Measurements on LaNi (CrB type, Cmcm) find a formation enthalpy of -49.6 kJ/mol, or -0.257 eV/atom. r²SCAN gives LaNi (R3̄m) a formation energy of -0.24 eV/atom.
r²SCAN predicts that Ti₂CN₄ (P3̄m1) has a mean electron effective mass of 1.09 m_e.
GGA-PBEsol predicts that ScHfZr2N (P4/mmm) has an elastic constant C33 of 240.2 GPa, an elastic constant C44 of 83.34 GPa, a Drude plasma energy (mean over directions) of 3.610 eV, a Drude plasma energy (in the basal plane) of 3.760 eV, a Drude plasma energy (along c) of 3.292 eV and a resistivity times mean free path, ρλ (mean over directions) of 12.55 10⁻¹⁶ Ω m².
LAK predicts that TlHgInCl₆ (P312) (remark: doubtful: it includes the strain energy of another functional's geometry) has a formation energy of -1.23 eV/atom.
SCAN+rVV10 predicts that Al₃P₂As (I4̄m2) has a volume of 21.1 Å³/atom.
GGA-PBEsol predicts that Sn₄PbGeSi₂ (Cm) has a density of states within about 0.2 eV of the Fermi level of 0.122 states/eV per atom.
optB88-vdW gives α-Zr (P63/mmc) a resistivity times mean free path, ρλ (in the basal plane) of 15.49 10⁻¹⁶ Ω m² and a resistivity times mean free path, ρλ (along c) of 10.78 10⁻¹⁶ Ω m².
GGA-PBEsol gives Hg4STeSe2 (Cm) a bulk modulus of 47 GPa.